| Compound | System | Functional | Remark | Arrhenius activation energy of the gaseous product's desorption step, 250 °C [eV] | log10 A (s⁻¹) for desorption of the gaseous product at 250 °C | log10 of the desorption rate constant of the gaseous product in s⁻¹ at 250 °C |
|---|---|---|---|---|---|---|
| SiOCH model surface of methylated a-SiO2 (2.8 Si-CH3/nm², 1.4 OH/nm²) | reaction Ru(chd)(CO)3 → Ru(chd)(CO)2* + CO (Ru(chd)(CO)3 = tricarbonyl(1,3-cyclohexadiene)ruthenium), surface cell area 1.45 nm², p = 10 Pa | transition-state theory on r²SCAN+rVV10 | not checked against measurements; one patch of a glass that a learned potential made; the slab may have a lower form; with estimated vibrations | 0.30 | 14.7 | 11.8 |